Ru (ruthenium) (space group P63/mmc, No. 194), H diffusing interstitially by r2SCAN+rVV10 on rescaled r2SCAN geometries (remark: the same calculation in r2SCAN missed its lab check on activation energies) → activation energy for migration along [001] neglecting zero-point energy 0.52 eV, migration energy E_m along [001] including r2SCAN ZPE 0.57 eV
Ti2N (dititanium nitride) (space group P42/mnm, No. 136), F diffusing interstitially by DFT (r2SCAN) (remark: not checked against measurements) → activation energy for migration along [001] neglecting zero-point energy 0.14 eV, migration energy E_m along [001] including zero-point energy 0.14 eV
Ti (space group P63/mmc), N migration by the interstitial mechanism by DFT (r2SCAN) (remark: this method missed its lab check on diffusivities) → activation energy for migration along [001] neglecting zero-point energy 2.48 eV, migration energy E_m along [001] including zero-point energy 2.45 eV
CuAl2 (space group I4/mcm), He migration by the interstitial mechanism by r2SCAN+rVV10 on rescaled r2SCAN geometries (remark: not checked against measurements) → activation energy for migration along [001] neglecting zero-point energy 0.64 eV, migration energy E_m along [001] including r2SCAN ZPE 0.62 eV
Mo2C (space group Pbcn), H migration by the interstitial mechanism by RPBE on rescaled r2SCAN geometries (remark: not checked against measurements) → activation energy for migration along [001] neglecting zero-point energy 0.54 eV, migration energy E_m along [001] including r2SCAN ZPE 0.61 eV
NbN (niobium nitride) (space group P-6m2, No. 187), H diffusing interstitially by DFT (r2SCAN) (remark: not checked against measurements) → activation energy for migration along [001] neglecting zero-point energy 1.44 eV, migration energy E_m along [001] including zero-point energy 1.35 eV